Calculated properties

According to PBE, Re2Si in I4/mmm, tetragonal (remark: without LO-TO splitting) has a highest zone-center phonon of 329 cm⁻¹.
According to PBEsol, Li2AgSn in F-43m (remark: without LO-TO splitting) has a highest zone-center phonon of 342 cm⁻¹.
According to PBEsol, Cs3Cl2Br in Immm, orthorhombic ([100] axis strained uniaxially by -1.2%) (remark: without LO-TO splitting) has a highest zone-center phonon of 116 cm⁻¹.
According to SevenNet-0+D3(BJ) (machine-learned potential), MgZnIr4O8 in F-43m, cubic (remark: without LO-TO splitting) has a highest zone-center phonon of 535 cm⁻¹.
At the PBE level, NbWMo2 in Fm-3m, cubic (remark: without LO-TO splitting) shows a highest zone-center phonon of 243 cm⁻¹.
According to SevenNet-0 (machine-learned potential), Ca3NAs in Pm-3m, cubic (remark: without LO-TO splitting) has a highest zone-center phonon of 314 cm⁻¹.
According to LAK, InScO3 in P3m1, trigonal (remark: without LO-TO splitting) has a highest zone-center phonon of 567 cm⁻¹.
According to rev-vdW-DF2, 1T-stannic selenide (remark: without LO-TO splitting) has a highest zone-center phonon of 236 cm⁻¹.